The (11-20) surface of AgInSe2 [R3m] (6.5 Å film) was studied in r2SCAN+D3(BJ), where its ionization energy equals 5.55 eV.
C substituting for S (2-fold site) in stibnite Sb2S3 [Pnma] (1 in 24) was studied in DFT-r2SCAN (remark: doubtful: the moment doesn't fit the electron count, so bands are partly filled on this k-mesh), where its net spin moment of the cell equals 1.556 μB and its largest spin moment on one atom equals 0.571 μB.
Within DFT-PBEsol, Mn substituting for Cr (site 2 of 3) in Cr3WMo2C6 [P3m1] (16.7% Mn) is found to have a density of states within about 0.4 eV of the Fermi level of 0.336 states/eV per atom.
Within DFT-r2SCAN, a neutral V vacancy (site 2 of 2) in V2WTa2C5 [R3m] (40-atom cell, from the pure elements) (remark: doubtful: the cells may differ in a second way, such as a distortion that only some of them made, so their differences needn't come from the stated change) is found to have a formation energy of 4.26 eV.
Within vdW-DF-cx, a neutral vacant K site (VK) (9-fold site) in K3Ag2F7 [Ccce] (24-atom cell, from the pure elements) (remark: doubtful: it includes the strain energy of another functional's geometry) is found to have a formation energy of 5.50 eV.
Within DFT-HSE06, a neutral Ga-on-As antisite (GaAs) in GaAl2AsSb2 [Cm] (36-atom cell, from the pure elements) (remark: doubtful: it includes the strain energy of another functional's geometry) is found to have a formation energy of 2.89 eV.
Within DFT-HSE06, the (010) CuSbS surface [Pnma] (5.9 Å film) is found to have an electron affinity of 4.20 eV.
Within SevenNet-0 (machine-learned potential), the (110) Ga8Sn surface [I4/mmm] (12.3 Å film) is found to have a surface energy of 0.33 J/m².
Cl incorporated on the S sublattice (Cl_{S}) in Na3VO3S [R3c] (1 in 4) was studied in DFT-r2SCAN, where its calculated widest gap near the Fermi level equals 3.219 eV and its calculated gap between filled and empty levels equals 0.000 eV.
Sc2In2GaN5 [C2/m] was studied in HISS (remark: doubtful), where its electron effective mass equals 0.48 electron masses.
PtTeSe4 [P-1] was studied in r2SCAN+rVV10, where its volume equals 24.7 Å³ per atom.
Within DFT (LDA), a 2D form of In3GaTe2Se2 [Pm] (1 layer) (remark: doubtful) is found to have an ionization energy of 5.81 eV.